PdAgO$_{3}$ [Cmmm], S$_{O}$ (3-fold site), 1 of 18 replaced by DFT-r2SCAN => substitution energy 1.2 eV
MoRuCoSi3 [R3m], W substituting for Mo (4-fold site), 1 in 6 by DFT-HSE06 => substitution energy 0.3 eV
Co9AgCu2 [C2/m], Mn substituting for Cu, 1 in 8 by PET-OMat-S (machine-learned potential) => substitution energy -0.2 eV
W$_{3}$O$_{8}$ [P2/c], Nb$_{W}$ (site 1 of 2), 1 of 12 replaced by vdW-DF-cx (remark: doubtful: it includes the strain energy of another functional's geometry) => substitution energy -2.3 eV
TlP$_{5}$ [Pmc2$_{1}$], Se$_{P}$ (site 4 of 8), 1 of 20 replaced by PET-OMat-S (machine-learned potential) => substitution energy -0.2 eV
SrCuO$_{2}$ [Cmcm], Rb$_{Sr}$, 1 of 8 replaced by MACE-MPA-0 (machine-learned potential) => substitution energy 3.3 eV
Sr$_{2}$Zn$_{5}$Sn$_{3}$ [Cmm2], Ca$_{Sr}$ (next to 4 Sn and 12 Zn), 1 of 6 replaced by DFT-PBEsol => substitution energy 0.2 eV
ordered Mg$_{0.25}$Zn$_{0.75}$Te [Amm2], Ag$_{Zn}$ (site 2 of 2), 1 of 12 replaced by PET-OMat-S (machine-learned potential) => substitution energy 0.8 eV
ZrNiGa [P-62m], Hf substituting for Zr, 1 in 9 by DFT-HSE06 => substitution energy 0.1 eV
ordered PbS$_{0.5}$Se$_{0.5}$ [P4mm], Cl$_{S}$, 1 of 8 replaced by PET-MAD-S 1.6 (machine-learned potential) => substitution energy -0.5 eV
TeI4 [P-1], Se substituting for I (1-fold site), 1 in 24 by HSE06+D3(BJ) => substitution energy 1.8 eV
HfSSe [P-1], Cl$_{S}$, 1 of 12 replaced by r2SCAN+D3(BJ) (remark: doubtful) => substitution energy 0.0 eV